Calculated properties

bare GaSb(110), reaction P2(g) → P2* (adsorption of a growth species), A = 1.58 nm² per surface cell by r2SCAN+rVV10 (remark: not checked against measurements; includes a rearrangement of the surface) -> adsorption energy (negative values indicate binding) -1.26 eV
atomic F on the Si/Ti-terminated C54-TiSi2(131) surface, axes a < b < c, 1.4 F atoms/nm², most stable site by BEEF-vdW on rescaled rev-vdW-DF2 geometries (remark: the same calculation in rev-vdW-DF2 missed its lab check on pure metals) -> E_ads of F vs. HF(g) − ½ H2(g), negative if exothermic -2.03 eV
P/Mo(100), P coverage 1.3 atoms/nm², lowest-energy site by r2SCAN+rVV10 on rescaled rev-vdW-DF2 geometries (remark: the same calculation in rev-vdW-DF2 missed its lab check on pure metals) -> reaction energy ΔE of PH3(g) → P(ads) + 3/2 H2(g) (ΔE < 0 exothermic) -3.41 eV
one Ne atom on free-standing monolayer 1H-MoS2 with two neighbouring S vacancies in the upper face by rev-vdW-DF2 on r2SCAN+rVV10 geometries (remark: r2SCAN+rVV10 missed its lab check on the few such cases measured) -> adsorption energy in the physisorption well on the upper side, negative if bound -0.047 eV
one Ne atom on free-standing monolayer 1H-WSe2 with one Se vacancy in the upper face by HSE06-D3(BJ) on r2SCAN+rVV10 geometries (remark: r2SCAN+rVV10 missed its lab check on the few such cases measured) -> adsorption energy in the physisorption well on the upper side, negative if bound -0.058 eV
S/Ru(10-10), S coverage 1.4 atoms/nm², lowest-energy site by BEEF-vdW on rescaled rev-vdW-DF2 geometries (remark: the same calculation in rev-vdW-DF2 missed its lab check on pure metals) -> energy change on adsorbing one sulfur atom from gaseous H2S, leaving H2 in the gas phase (negative if energy is released) -2.55 eV
atomic S on the N-terminated ε-TaN(10-11) surface, 1.2 S atoms/nm², most stable site by RPBE on rescaled rev-vdW-DF2 geometries (remark: the same calculation in rev-vdW-DF2 missed its lab check on pure metals) -> energy change on adsorbing one sulfur atom from gaseous H2S, leaving H2 in the gas phase (negative if energy is released) -2.57 eV
clean InAs(111)B-2×2, reaction As2(g) → As2* (adsorption of a growth species), 1.92 nm² cell by HSE06-D3(BJ)//r2SCAN+rVV10 (remark: not checked against measurements; a bond of the slab itself opens) -> adsorption energy (negative values indicate binding) -1.30 eV
one H2 molecule on free-standing monolayer h-BN with a triangular 16-atom hole (ten B and six N) whose 12 rim atoms are replaced by O, relaxed defect with distinct sides, one designated upper by RPBE-D3(0) on r2SCAN+rVV10 geometries (remark: r2SCAN+rVV10 missed its lab check on the few such cases measured) -> adsorption energy in the physisorption well on the upper side, negative if bound -0.069 eV
atomic Cl on the Al-terminated γ-TiAl(110) surface, indices of the four-atom cell, 1.5 Cl atoms/nm², most stable site by r2SCAN+rVV10 on rescaled rev-vdW-DF2 geometries (remark: the same calculation in rev-vdW-DF2 missed its lab check on pure metals; the slab may have a lower magnetic state) -> E_ads of Cl vs. HCl(g) − ½ H2(g), negative if exothermic -1.38 eV
C(ads) on the Al-terminated (110) face of Al3Ta, C coverage 1.4 atoms/nm², lowest-energy site by rev-vdW-DF2 (remark: this method missed its lab check on pure metals) -> C adatom binding energy (gas reference: CH4 − 2 H2, exothermic negative) 2.65 eV
one He atom on free-standing monolayer h-BN with a nearest-neighbour vacancy pair by rev-vdW-DF2 on r2SCAN+rVV10 geometries (remark: r2SCAN+rVV10 missed its lab check on the few such cases measured) -> energy of physisorption (negative if energetically favourable) -0.020 eV